Simulation summary

Ir growth on Ir(111) by thermal ALD with alternating Ir(EtCp)(chd) and H2O2 pulses (doses: 10 Pa for 2 s then 100 Pa for 10 s, with 5 s purges, chd: 1,3-cyclohexadiene) was studied in a mean-field microkinetic model on rev-vdW-DF2 (worse than guessing on published processes) (remark: this model missed its lab check; the model has no sink for the precursor's carbon, so any that stays limits growth; self-limited growth), where its net Ir atom uptake per ALD cycle at 300 °C equals 1.3 atoms/nm².